Calculated properties

[r2SCAN with HSE06 band edges] half-Heusler NiScSb, Sn-for-Sb substitution (Sn_Sb), in the growth that favours it most (remark: Its formation energy is below zero at every Fermi level, so either the crystal takes up this defect in bulk, or a competing phase that would limit it isn't listed): formation energy with Fermi level at valence band top (charge 0) = -0.28 eV, formation energy with Fermi level at valence band top (charge -1) = -0.25 eV
[DFT (r2SCAN)] (101) NbHf2Sb surface [#123], terminated by a half layer of Nb over Hf: work function = 3.4 eV
[r2SCAN+U] (11-2) Sr2CoB2O6 surface [#12], terminated by O over O and Sr: surface energy = 0.7 J/m2
[hybrid DFT (HSE06)] Ti6Li2O13 [#12], O self-interstitial (O_i): transition level above valence band (+1/0) = 1.80 eV, transition level below conduction band (+1/0) = 2.83 eV, transition level above valence band (0/-2) = 2.50 eV, transition level below conduction band (0/-2) = 2.13 eV
[DFT (r2SCAN)] BaNb5O8 [P4/m], (110) surface, ending in O (out of NbO2) over NbO (out of NbO2), NbO2 and BaNb: surface energy = 1.3 J/m2
[r2SCAN with HSE06 band edges] CaAgP [P-62m], C on P's site, site 1a at 0 0 0, in the growth that favours it most: formation energy with Fermi level in mid gap = 3.36 eV
[r2SCAN+rVV10] (0001) Bi3Ba5 surface [#193], terminated by a half layer of Ba over Ba3Bi3, from the bulk band edges: electron affinity = 2.0 eV
[DFT (r2SCAN)] (001) NbBa2N3 surface [#15], terminated by N over Ba: filled surface states above valence top = 0.31 eV, tensile surface stress averaged over directions = 1.0 N/m
[r2SCAN+rVV10] (241) AuCdCsS2 surface [#67], terminated by S over Cs: outer atoms move out from slab middle (S) = -0.16 Å
[r2SCAN+rVV10 with HSE06 band edges] Cs2NaErCl6 [Fm-3m], Ho-on-Na substitution, in the growth limit that most favours this defect: formation energy with Fermi level at valence band top (charge +2) = -8.66 eV, formation energy with Fermi level at valence band top (charge +1) = -3.70 eV, formation energy with Fermi level at valence band top (charge 0) = 2.03 eV, formation energy with Fermi level at valence band top (charge -1) = 8.27 eV, formation energy with Fermi level at valence band top (charge -2) = 15.26 eV, formation energy with Fermi level at valence band top (charge -3) = 22.61 eV
[hybrid DFT (HSE06)] Li3BS3 [#62], Ce-for-Li substitution (Ce_Li), site 8d at 0.17 0.51 0.6: transition level above valence band (+2/+1) = 2.35 eV, transition level below conduction band (+2/+1) = 1.78 eV, transition level above valence band (+1/0) = 3.00 eV, transition level below conduction band (+1/0) = 1.13 eV, transition level above valence band (0/-1) = 3.65 eV, transition level below conduction band (0/-1) = 0.48 eV
[DFT (r2SCAN)] nitratine (NaNO3), (0001) face, terminated by a half layer of Na over NO3: outer atoms move out from slab middle (Na) = -0.14 Å